{"compound": "LaAlO3 (10−10) (rhombohedral perovskite type)/Zn (0001) interface", "method": "r2SCAN+rVV10 with HSE06 band edges", "electron barrier [eV]": 1.71}
{"compound": "Bi2MgO6 (110) covered by RhTe (10-10)", "method": "r2SCAN+rVV10", "shortest distance across [Å]": 1.93, "interface dipole [eV]": -2.17}
{"compound": "ReSi in contact with H-terminated diamond (001)", "method": "r2SCAN with HSE06 band edges", "remark": "this method failed its lab check", "electron barrier [eV]": 4.91, "hole barrier [eV]": 0.39}
{"compound": "ScRh in contact with 3C-SiC (110)", "method": "r2SCAN meta-GGA", "interface energy [J/m²]": 1.38}
{"compound": "P3121 BaZnO2(10-10) on Fd-3m Si(111)", "method": "r2SCAN+rVV10", "shortest distance across [Å]": 1.64}
{"compound": "amorphous La0.8Sc0.2O1.5 on 4H-SiC", "method": "r2SCAN with hybrid band edges", "remark": "a learned potential made the glass", "hole barrier [eV]": 1.91}
{"compound": "In (101)/ZnSnAs2 (101) interface", "method": "r2SCAN+rVV10 with HSE06 band edges", "remark": "this method failed a lab check: a barrier's change between two metals on one substrate", "electron barrier [eV]": 0.20, "hole barrier [eV]": 0.45}
{"compound": "P-3m1 Mg3Sb2(0001) on Cmce Bi2TeO6(010)", "method": "r2SCAN+rVV10 with HSE06 band edges", "valence offset (film less substrate) [eV]": 2.27, "conduction offset (film less substrate) [eV]": -0.18}